Computed values

Within DFT-PBEsol, the (111) fcc Cu / (112) I4/mmm Pt2Si heterojunction (from bottom to top, interface supercell of 16:4 surface cells, strain no more than 2.4%, close-packed rows 10° off those of the crystal before) (remark: the same calculation in r2SCAN missed its lab check; an idealized interface) is found to have a work of adhesion (between the lower Cu and the upper Pt2Si) of 2.68 J/m².
Within RPBE, the hcp Ru(0001) / 3 atomic planes of N-terminated rock-salt TiN(111) / hcp Ru(0001) junction (listed from the bottom up, matched at 9:7:9 surface cells, strained by up to 1.6%, each crystal's close-packed rows turned from the last one's by 19° then 19°) (remark: the same calculation in r2SCAN missed its lab check; an idealized interface) is found to have a work of adhesion (between the TiN and the upper Ru) of 1.71 J/m².
the fcc Cu(111) / 4 atomic planes of Mo2N (fcc metal with ordered N in half of its octahedral holes)(001) / fcc Cu(111) junction (films in order from the bottom, supercell of 10/3/10 surface cells, strained ≤ 2% to match, close-packed rows of each film at 14° then 14° to those of the film below, lower and upper leads as twin variants) was studied in DFT-r2SCAN (remark: this method missed its lab check; an idealized interface), where its work of adhesion (between the Mo2N and the upper Cu) equals 2.37 J/m².
the W-terminated WC-type WC(0001) / fcc Cu(111) junction (from bottom to top, interface supercell of 3:4 surface cells, strain no more than 0.1%, close-packed rows 30° off those of the crystal before) was studied in DFT-r2SCAN (remark: this method missed its lab check; an idealized interface), where its work of adhesion (between the lower WC and the upper Cu) equals 3.44 J/m².
Within DFT-PBEsol, the bcc W(110) / 7 atomic planes of bcc Mo(110) / bcc W(110) junction (listed from the bottom up, strained by up to 0.4%, close-packed rows parallel) (remark: the same calculation in r2SCAN missed its lab check; an idealized interface) is found to have a work of adhesion (between the Mo and the upper W) of 6.74 J/m².
the FCC Rh (111)/BCC W (110) (4 atomic layers)/FCC Rh (111) stack (films in order from the bottom, supercell of 6/5/6 surface cells, strained ≤ 2.6% to match, close-packed rows of each film at 19° then 19° to those of the film below, lower and upper leads as twin variants) was studied in RPBE (remark: the same calculation in r2SCAN missed its lab check; an idealized interface), where its work of adhesion (between the W and the upper Rh) equals 4.50 J/m².
the coincidence interface of RuAl(110) with Si-terminated 3C-SiC(111) (13:20 heterointerface supercell, azimuthal angle 16.1°, misfit strain of 0.8% and -1.3% accommodated in SiC) was studied in DFT-r2SCAN (remark: this method missed its lab check; an idealized interface; its electronic or magnetic state is unsure), where its work of adhesion equals 3.78 J/m².
the fcc Cu(111) / L12 Al3Li(111) junction (from bottom to top, interface supercell of 19:4 surface cells, strain no more than 1.3%, close-packed rows 23° off those of the crystal before) was studied in RPBE (remark: the same calculation in r2SCAN missed its lab check; an idealized interface; a layer is distorted or partly rebuilt), where its work of adhesion (between the lower Cu and the upper Al3Li) equals 1.83 J/m².
Within DFT-r2SCAN, the C40 NbSi2(0001) / 4 atomic planes of hcp Ru(0001) / C40 NbSi2(0001) junction (bottom-up layer order, 1:3:1 surface-cell ratio, up to 1.6% applied strain, close-packed rows parallel) (remark: this method missed its lab check; an idealized interface) is found to have a work of adhesion (between the Ru and the upper NbSi2) of 5.01 J/m².
Within DFT-PBEsol, the C54 TiSi2(001) / CsCl-type RhAl(110) junction (bottom → top, 5:8 surface cells, max. strain 1%, θ = 23° between close-packed rows of successive crystals, axes a < b < c) (remark: the same calculation in r2SCAN missed its lab check; an idealized interface) is found to have a work of adhesion (between the lower TiSi2 and the upper RhAl) of 3.00 J/m².
Within r²SCAN+rVV10, the coincidence interface of Mo(110) with Ru(0001) (15:16 surface unit cells, twist angle 24.7°, in-plane strain in Ru of 3% and 0.9%) (remark: the same calculation in r2SCAN missed its lab check; an idealized interface) is found to have a work of adhesion of 5.67 J/m².
the fcc Cu(111) / Mo-terminated A15 Mo3Al(001) junction (lowest layer listed first, 18 and 4 surface cells matched, strain within 2.2%, close-packed rows parallel) was studied in DFT-r2SCAN (remark: this method missed its lab check; an idealized interface), where its work of adhesion (between the lower Cu and the upper Mo3Al) equals 3.64 J/m².
Within DFT-PBEsol, the hcp Ru(0001) / 4 atomic planes of fcc Al(111) / hcp Ru(0001) junction (ordered bottom → top, strained ≤2.8%, close-packed directions in parallel) (remark: the same calculation in r2SCAN missed its lab check; an idealized interface) is found to have a work of adhesion (between the Al and the upper Ru) of 4.95 J/m².
Within DFT-PBEsol, the interface of fcc Al(111) with overlying CsCl-type RhAl(110) (lowest layer listed first, 13 and 7 surface cells matched, strain within 1.3%, close-packed rows parallel) (remark: the same calculation in r2SCAN missed its lab check; an idealized interface) is found to have a work of adhesion (between the lower Al and the upper RhAl) of 2.86 J/m².
the N-terminated rock-salt TaN(111) / C11b MoSi2(110) junction (listed from the bottom up, matched at 7:3 surface cells, strained by up to 2.6%, each crystal's close-packed rows turned from the last one's by 19°) was studied in RPBE (remark: the same calculation in r2SCAN missed its lab check; an idealized interface), where its work of adhesion (between the lower TaN and the upper MoSi2) equals 0.62 J/m².
Within DFT-PBEsol, the coincidence interface of Mo(110) with Ta-terminated WC-type TaN(0001) (15:14 heterointerface supercell, azimuthal angle 0.4°, misfit strain of 1.4% and -0.7% accommodated in TaN) (remark: the same calculation in r2SCAN missed its lab check; an idealized interface) is found to have a work of adhesion of 5.93 J/m².
the interface of fcc Cu(111) with overlying CsCl-type ScAl(110) (from bottom to top, interface supercell of 20:7 surface cells, strain no more than 0.9%, close-packed rows 6° off those of the crystal before) was studied in RPBE (remark: the same calculation in r2SCAN missed its lab check; an idealized interface), where its work of adhesion (between the lower Cu and the upper ScAl) equals 2.07 J/m².
the CsCl-type NiAl(110) / one sheet of h-BN / CsCl-type NiAl(110) junction (bottom→top, matched at 9:20:9 surface cells, ≤ 1.6% strain, relative twists 14° then 14° between adjacent close-packed rows, zigzag edge direction of the sheet) was studied in rev-vdW-DF2 (remark: the same calculation in r2SCAN missed its lab check; an idealized interface; a lower structure may exist), where its work of adhesion (between the h-BN and the upper NiAl) equals 0.34 J/m².
the bcc Mo(110) / Al-terminated Cmmm Al2Ti(001) junction (from bottom to top, interface supercell of 14:4 surface cells, strain no more than 2.4%, close-packed rows 5° off those of the crystal before) was studied in DFT-PBEsol (remark: the same calculation in r2SCAN missed its lab check; an idealized interface), where its work of adhesion (between the lower Mo and the upper Al2Ti) equals 3.87 J/m².
the L12 Al3Sc(111) / 3 atomic planes of N-terminated rock-salt TiN(111) / L12 Al3Sc(111) junction (stacked bottom to top, 1:4:1 surface unit cells, max. strain 2.3%, parallel close-packed directions, aligned electrodes) was studied in DFT-PBEsol (remark: the same calculation in r2SCAN missed its lab check; an idealized interface), where its work of adhesion (between the TiN and the upper Al3Sc) equals 4.44 J/m².
Within DFT-PBEsol, the Si-terminated fluorite CoSi2(111) / 4 atomic planes of bcc W(110) / Si-terminated fluorite CoSi2(111) junction (bottom-to-top order, 8:15:8 commensurate interface supercell (surface cells per layer), max. strain 3.4%, layer-to-layer twist of close-packed rows 5°, then 5°, top and bottom electrodes aligned) (remark: the same calculation in r2SCAN missed its lab check; an idealized interface) is found to have a work of adhesion (between the W and the upper CoSi2) of 3.88 J/m².
the Si-terminated fluorite CoSi2(111) / MnP-type NiSi(010) junction (listed from the bottom up, matched at 9:4 surface cells, strained by up to 2.3%, each crystal's close-packed rows turned from the last one's by 14°) was studied in DFT-r2SCAN (remark: this method missed its lab check; an idealized interface), where its work of adhesion (between the lower CoSi2 and the upper NiSi) equals 2.56 J/m².
Within RPBE, the Cu(111)/Rh(111) interface between fcc Cu and fcc Rh (listed from the bottom up, coherent, strained by up to 3.1%, close-packed rows parallel) (remark: the same calculation in r2SCAN missed its lab check; an idealized interface) is found to have a work of adhesion (between the lower Cu and the upper Rh) of 2.81 J/m².
Within rev-vdW-DF2, the Al-terminated θ-CuAl2(110) / one sheet of graphene / Al-terminated θ-CuAl2(110) junction (bottom→top, matched at 1:4:1 surface cells, ≤ 1.3% strain, relative twists 28° then 28° between adjacent close-packed rows, zigzag edge direction of the sheet) (remark: the same calculation in r2SCAN missed its lab check; an idealized interface) is found to have a work of adhesion (between the graphene and the upper CuAl2) of 0.38 J/m².